{"compound": "BaPdSb3", "space_group": "Cmcm", "method": "r²SCAN+rVV10", "bare plasma frequency ωpl [eV]": 4.37, "rms Fermi velocity ⟨v_F²⟩^(1/2) [×10⁵ m/s]": 7.36, "ρλ [×10⁻¹⁶ Ω m²]": 20.3, "ħω_p,min [eV]": 1.78, "largest intraband plasma frequency [eV]": 5.44, "ρ × λ (best axis) [×10⁻¹⁶ Ω m²]": 13.3}